Calculated properties

DFT-r2SCAN predicts that rhombohedral GeMnTe2 (R-3m) has a volume of 25.9 Å³ per atom.

DFT-r2SCAN predicts that monoclinic AlFe2Pt2Rh(001) surface (P2/m) has a work function Φ of 4.86 eV.